DFT results

compound; space group; functional; result; experiment
Ca2ZrO4; No. 55; r²SCAN; "electronic permittivity 3.83; lowest optical vibration at Γ 102 cm⁻¹; highest vibration at Γ, with the longitudinal shift 658 cm⁻¹"; -
BaW3O10; No. 14; r²SCANh; "electronic permittivity 3.87; lowest optical vibration at Γ 36 cm⁻¹; highest vibration at Γ, with the longitudinal shift 1036 cm⁻¹"; -
Mg2MnNb2O8; C2/c; HSE06, on the structure from r²SCAN+U; electronic permittivity 4.09; -
ordered Rb0.8Na0.2NbO3; No. 6; r²SCANh; "electronic permittivity 4.41; lowest optical vibration at Γ 20 cm⁻¹; highest vibration at Γ, with the longitudinal shift 901 cm⁻¹"; -
kesterite Ag2ZnGeS4; No. 82; r²SCAN; "electronic permittivity 6.48; lowest optical vibration at Γ 31 cm⁻¹; highest vibration at Γ, with the longitudinal shift 394 cm⁻¹; largest principal static permittivity 9.3"; -
Ag2BeSiTe4; No. 82; r²SCANh; "electronic permittivity 8.24; lowest optical vibration at Γ 33 cm⁻¹; highest vibration at Γ, with the longitudinal shift 444 cm⁻¹"; -
wolframite-type magnesium tungstate; -; r²SCAN+U; "electronic permittivity 4.06; lowest optical vibration at Γ 101 cm⁻¹; highest vibration at Γ, with the longitudinal shift 924 cm⁻¹; mean frequency of the polar vibrations 305 cm⁻¹"; -
ordered Ba0.5Ca0.5ZrO3; No. 44; r²SCAN; "electronic permittivity 4.39; lowest optical vibration at Γ -69 cm⁻¹; highest vibration at Γ, with the longitudinal shift 787 cm⁻¹"; -
LuV2O6; No. 2; HSE06, on the structure from r²SCAN+U; electronic permittivity 4.88; -
HgBeTe2; No. 122; HSEsol; "electronic permittivity 8.84; lowest optical vibration at Γ 37 cm⁻¹; highest vibration at Γ, with the longitudinal shift 473 cm⁻¹"; -
Sc4V2O9; No. 165; HSE06, on the structure from r²SCAN+U; electronic permittivity 4.42; -
chalcopyrite BeSnAs2; -; r²SCAN; "electronic permittivity 11.46; lowest optical vibration at Γ 84 cm⁻¹; highest vibration at Γ, with the longitudinal shift 526 cm⁻¹; mean frequency of the polar vibrations 177 cm⁻¹"; -
ordered ZnGe0.5Si0.5As2; No. 82; r²SCAN; "electronic permittivity 12.11; lowest optical vibration at Γ 78 cm⁻¹; highest vibration at Γ, with the longitudinal shift 391 cm⁻¹; polar coupling factor 1/ε∞ − 1/ε0 0.00975"; -
NaMgPS4; No. 82; HSEsol; "electronic permittivity 3.50; lowest optical vibration at Γ 44 cm⁻¹; highest vibration at Γ, with the longitudinal shift 612 cm⁻¹"; -
MgZnS2; P-4m2; r²SCANh; "electronic permittivity 4.39; lowest optical vibration at Γ 110 cm⁻¹; highest vibration at Γ, with the longitudinal shift 426 cm⁻¹"; -
BaSb2O(BO3)2; No. 62; r²SCAN; "electronic permittivity 3.42; lowest optical vibration at Γ 24 cm⁻¹; highest vibration at Γ, with the longitudinal shift 1472 cm⁻¹"; -
Sc3VO6; R-3; PBEsol+U, on the structure from r²SCAN; electronic permittivity 5.01; -
ordered Ga0.5Al1.5O3; No. 2; HSE; "electronic permittivity 3.09; lowest optical vibration at Γ 146 cm⁻¹; highest vibration at Γ, with the longitudinal shift 915 cm⁻¹"; -
Ba5Bi2O2; No. 46; r²SCAN; "electronic permittivity 7.50; lowest optical vibration at Γ -57 cm⁻¹; highest vibration at Γ, with the longitudinal shift 359 cm⁻¹"; -
beta′-molybdenum trioxide; -; r²SCAN+U; "electronic permittivity 5.43; lowest optical vibration 46 cm⁻¹; highest vibration at Γ, with the longitudinal shift 1029 cm⁻¹; width of negative permittivity between 770 and 1250 cm⁻¹ 101.9 cm⁻¹"; MoO3 (Pnma): electronic permittivity 5.7
tribarium silicate; No. 140; r²SCAN0; "electronic permittivity 3.29; lowest optical vibration at Γ 44 cm⁻¹; highest vibration at Γ, with the longitudinal shift 986 cm⁻¹"; -
CuMg2GaS4; No. 31; B3LYP; "electronic permittivity 4.69; lowest optical vibration at Γ 61 cm⁻¹; highest vibration at Γ, with the longitudinal shift 405 cm⁻¹"; -
Na2Ga2GeS6; No. 43; r²SCAN; "electronic permittivity 4.28; lowest optical vibration at Γ 38 cm⁻¹; highest vibration at Γ, with the longitudinal shift 416 cm⁻¹; mean frequency of the polar vibrations 98 cm⁻¹"; -
wurtzite-stannite copper zinc silicon selenide; -; r²SCANh; "electronic permittivity 7.17; lowest optical vibration at Γ 49 cm⁻¹; highest vibration at Γ, with the longitudinal shift 439 cm⁻¹"; -